Simulation summary

Crystal  System  Functional  Remark  Result
reaction H2* + I* → HI* + H* on Al/Cu-terminated η2-CuAl(001) (axes b < c < a)  -  harmonic transition-state theory on rev-vdW-DF2  this method missed its lab check on barriers  log10 of the forward reaction rate per site in s⁻¹ at unit coverages and 200 °C -3.8; log10 of the forward reaction rate per site in s⁻¹ at unit coverages and 300 °C -1.3; log10 of the forward reaction rate per site in s⁻¹ at unit coverages and 400 °C 0.4; log10 kb (s⁻¹ per site, unit coverages) at 300 °C 12.5
ScBr3* dissociation to ScBr2* and Br* on the Al/Sc-terminated Al3Sc(111) surface at a preadsorbed Al coverage of 16.4 nm⁻²  1.16 nm² cell  harmonic transition-state theory on optB88-vdW//rev-vdW-DF2  the same calculation in rev-vdW-DF2 missed its lab check on clean surfaces' barriers; the barrier may be too high, as the path starts above the reactants' lowest state; may be too fast, as any rise to the separated fragments isn't counted  log10 of the fraction of gas-phase collisions with the surface that lead to reaction at 300 °C 0.0
Mo(110) with half a monolayer of O adsorbed at three-fold hollows in a (2×1) pattern  Cl atom (in Cl4W; bonded to W, and to Mo of the surface) of reacted WCl5 (split into Cl4W (on Mo and O) and Cl (on Mo)), coverage 0.89 per nm²  r2SCAN+rVV10  other products may be lower  Cl–W bond length 2.39 Å; adsorbate–surface Cl–Mo bond length 2.62 Å; vertical offset Δz from the highest non-H atom of the pre-adsorption surface 1.5 Å
Zn diffusion along the Σ5(210)[001] STGB in fcc Ir  -  r2SCAN  this method missed its lab check  energy of Zn in the substitutional position above its ground-state configuration there 0.00 eV; E(Zn_Ir + V_Ir pair) − E(most stable Zn state there) 1.06 eV; energy of the Zn interstitial/interstitialcy relative to the lowest-energy Zn configuration there 0.82 eV
amorphous Ga-Zn-O with Ga:Zn = 2:1  Ga atom (bonded to 4 O; 3.88 Å from the defect) at interstitial H (charge -1; as a hydroxyl; nearest metals Ga at 2.2 Å, Ga at 2.2 Å, Zn at 2.4 Å, Ga at 2.9 Å and Ga at 3.1 Å)  r2SCAN  not checked against measurements; a learned potential made the glass; metals trap two of the electrons; without the cell's charged background, about 0.2 eV higher per unit of positive charge; with the core hole its sign may differ  initial-state ΔBE(Ga 1s) vs. the Ga mean in the defect-free film -0.01 eV; defect-induced initial-state shift in the Ga 1s binding energy of the same atom -0.10 eV
In2O3 (amorphous)  O atom (bonded to 4 In; 2.74 Å from the defect) at interstitial H (charge -1; as H on metal; nearest metals In at 1.9 Å, In at 2.7 Å, In at 2.9 Å, In at 3.1 Å and In at 3.2 Å)  HSE06 on r2SCAN geometries  such values missed their lab check; a learned potential made the glass; usually not the lowest form at this charge  electric quadrupole coupling constant C_Q of the O-17 nucleus -3.47 MHz
α-cristobalite SiO2(101) with 4.9 single silanols per nm²  reaction O-SbCl2* + H2S → O-SbCl(SH)* + HCl (co-reactant's ligand exchange; following O-H* + SbCl3 → O-SbCl2* + HCl; the grafted Sb is bonded to one O of the surface), 1.63 nm² cell  r2SCAN+rVV10  -  net charge of the reacting Sb atom from Bader analysis of the transition state 1.75 e; net charge of the reacting Cl atom from Bader analysis of the transition state -0.65 e; net charge of the reacting S atom from Bader analysis of the transition state -0.20 e; net charge of the reacting H atom from Bader analysis of the transition state 0.28 e
hydrolysis of the Si–O bond in the SiO2 cluster model Si(OH)3-OSi(OSiH3)3 by H2O in aqueous solution  3 further explicit waters, in pure water, associative path  PBE0-D3(BJ)/SMD//B3LYP-D4  this method missed its lab check  Gibbs free energy barrier at 25 °C (largest rise from the reactants or any preceding minimum) 78.3 kJ/mol; lg(k/s⁻¹) per bond from Eyring theory in pure H2O at 25 °C -0.9